DFT results

* Ta3Nb2VC3 [P3m1], Hf atom occupying a Nb lattice site (site 1 of 2), sublattice concentration 1/8: r2SCAN substitution energy -0.1 eV
* Li2RhPtGa4 [R-3m], Sn substituting for Ga (14-fold site), under +2% of biaxial strain in the (0001) plane ({111} on the underlying cubic axes), 1 in 16: PBEsol (remark: doubtful: it includes the strain energy of another functional's geometry) substitution energy 0.2 eV
* ordered Zr0.75Ti0.25O2 [I-42m], neutral interstitial Ti, 24-atom host supercell, chemical potentials taken from the elemental phases: SevenNet-l3i5 (machine-learned potential) formation energy 1.3 eV
* Pt2Al3 [P-3m1], Ga substituting for Al (11-fold site), under -0.8% of biaxial strain in the (0001) plane, 1 in 27: PBEsol substitution energy 0.6 eV
* Al4Se3S [P3m1], neutral Al vacancy (site 2 of 4), 32-atom cell: PBE+D3(BJ) (remark: doubtful: the moment doesn't fit the electron count, so bands are partly filled on this k-mesh) net spin moment of the cell 0.556 μB, largest spin moment on one atom 0.030 μB
* ordered InSe0.5S0.5 [P-3m1]: PBE+D3(BJ) elastic constant C13 13.95 GPa, elastic constant C33 40.20 GPa, elastic constant C44 9.92 GPa, Poisson's ratio (Hill average) 0.275
* LiAg3 [Fm-3m]: PBE calculated band gap 0.0 eV
* (101) tetragonal WSi2 surface, film 8.9 angstroms in thickness: PBE work function 5.1 eV; vs experimental value: WSi2 (I4/mmm): work function 4.7 eV (approximate mid-value of reported values)
* Hf2Mo2C3 [R3m], neutral B in an interstitial position, 28-atom host supercell, chemical potentials taken from the elemental phases: PBE formation energy 0.4 eV
* bcc Li, neutral H in an interstitial position, calculated in a cell of 54 atoms: PBEsol density of states within about 0.4 eV of the Fermi level 0.465 states/eV per atom
* ordered InAs0.8Sb0.2 [I-4m2]: PBEsol volume 29 Å³/atom
* K2MgH2F2 [I4/mmm]: SevenNet-l3i5 (machine-learned potential) volume 17 Å³/atom
* HfZr5N6 [C2/m]: PBEsol formation energy -2.0 eV/atom
* (010) ordered Sc0.75In0.25N surface [C2/m], film 6.4 angstroms in thickness: PBEsol mean distance to the nearest neighbour 2.081 Å, distance between the film's outermost nuclei 4.773 Å, shortest distance between two atoms 2.034 Å
* (010) ordered Zr0.5Ti0.5Si surface [Pmc21], film 5.1 angstroms in thickness: PBEsol mean distance to the nearest neighbour 2.506 Å, distance between the film's outermost nuclei 4.201 Å, shortest distance between two atoms 2.388 Å
* Al2NAs [P3m1]: PBEsol lattice constant a 3.522 Å, lattice constant c 5.950 Å, density 3.713 g/cm³, mean distance to the nearest neighbour 2.054 Å, mean distance from As to its 4 nearest neighbours 2.367 Å
* rock-salt VC [Fm-3m]: r2SCAN density of states within about 0.4 eV of the Fermi level 0.532 states/eV per atom
* SnCdSSe [R3m], isolated sheet, 1 monolayer: rev-vdW-DF2 (remark: doubtful) ionization energy 5.7 eV
* (0001) Pb3Sn surface [P63/mmc], film 11.3 angstroms in thickness: PBEsol mean distance to the nearest neighbour 3.280 Å, distance between the film's outermost nuclei 8.283 Å, shortest distance between two atoms 3.276 Å
* (11-20) Na3I2Br surface [P-6m2], film 8.6 angstroms in thickness: PET-OMat-S (machine-learned potential) surface energy 0.1 J/m2
* Ni3Fe4Pd2Co3 [P321]: PBE calculated band gap 0.0 eV
* (100) orthorhombic LaInO3 surface [Pnma], film 5.9 angstroms in thickness: PBEsol surface energy 1.0 J/m2
* (100) ordered Hf0.5Zr0.5Al3 surface [I4mm], film 4.0 angstroms in thickness: PBE (remark: doubtful: it includes the strain energy of another functional's geometry) surface energy 1.7 J/m2
* (110) Li2ClF surface [P4/mmm], film 7.1 angstroms in thickness: r2SCAN+D3(BJ) electron affinity 0.7 eV